SrLaAgZn (Pm) (Pm order with 75% unlike pairs) was studied in HSE06, where its near-Fermi-level density of states (DOS, window half-width ≈ 0.4 eV) equals 0.697 states/eV per atom.
VSn$_2$PtS$_8$ (#10) was studied in r²SCAN+rVV10, where its near-Fermi-level density of states (DOS, window half-width ≈ 0.4 eV) equals 0.277 states/eV per atom, its spin polarization near E$_F$ equals 55.34 % and its maximum local spin moment equals 1.300 μB.
In$_5$Te$_6$ (#12) ((010)-plane biaxial strain: -4.5%, cell clamped out of plane) was studied in v2-sregTM, where its near-Fermi-level density of states (DOS, window half-width ≈ 0.4 eV) equals 0.274 states/eV per atom.
Within vdW-DF-C09, CaAs (P-62m) (+1% uniaxial strain along [0001], other dimensions held) is found to have a near-Fermi-level density of states (DOS, window half-width ≈ 0.4 eV) of 0.132 states/eV per atom.
Within MS1, In6PBi2Sb3 (Cm) (+1% uniaxial strain along [001]) is found to have a near-Fermi-level density of states (DOS, window half-width ≈ 0.4 eV) of 0.089 states/eV per atom.
Li$_{14}$MnCuO$_9$ (#143) was studied in r²SCAN+rVV10 (remark: doubtful: the run may have ended in a false, metastable or unconverged electronic or spin state), where its near-Fermi-level density of states (DOS, window half-width ≈ 0.4 eV) equals 0.292 states/eV per atom, its spin polarization near E$_F$ equals -5.68 % and its maximum local spin moment equals 3.600 μB.
NbTaTi2O8 (C222) was studied in r2SCAN, where its near-Fermi-level density of states (DOS, window half-width ≈ 0.4 eV) equals 0.436 states/eV per atom, its spin polarization near E$_F$ equals 72.02 % and its maximum local spin moment equals 0.569 μB.
TiCoSi (Pnma) (at 4 GPa) was studied in r2SCAN, where its near-Fermi-level density of states (DOS, window half-width ≈ 0.4 eV) equals 0.701 states/eV per atom.
Within PBEsol+SOC, MoAl$_{12}$ (#204) is found to have a near-Fermi-level density of states (DOS, window half-width ≈ 0.4 eV) of 0.341 states/eV per atom.
Ti8AgPdZn2 (I4/mmm) (+0.5% uniaxial strain along [001]) was studied in r²SCAN+D3(BJ)-ATM, where its near-Fermi-level density of states (DOS, window half-width ≈ 0.4 eV) equals 0.667 states/eV per atom, its E$_{strain}$ equals 0.059 meV/atom and its uniaxial stress (tension positive) equals 0.296 GPa.
Within rMS-RPBEl, Ge3Sn8C (P3m1) is found to have a near-Fermi-level density of states (DOS, window half-width ≈ 0.4 eV) of 0.165 states/eV per atom.
Bi$_9$Se$_4$S$_2$ (#2) was studied in PBEsol, where its near-Fermi-level density of states (DOS, window half-width ≈ 0.4 eV) equals 0.379 states/eV per atom.